formula & symmetry & system & functional & remark & result \\
\hline
EuPt2 & Fd-3m & Co substituting for Pt, 1 in 16 & HSE06 & - & DOS within ~0.4 eV of E_F 0.451 states/eV per atom; degree of spin polarisation around E_F 18.50 %; maximum spin magnetic moment on a single atom 7.019 Bohr magnetons \\
Co4InSe8 (cobalt indium selenide) & F-43m & Sn_In, 1 out of 4 & r²SCAN & - & DOS within ~0.4 eV of E_F 0.522 states/eV per atom \\
V2SnO6 (vanadium tin oxide) & P-31m & Li_i×, 27-atom supercell, referenced to the pure elements & WC & doubtful: it includes the strain energy of another functional's geometry & formation energy -1.17 eV \\
Ga3AlBAs5 & Imm2 & (1 0 0) facet, 7.7 Å thin film & r²SCAN+D3(BJ) & - & E_vac − E_CBM 4.44 eV \\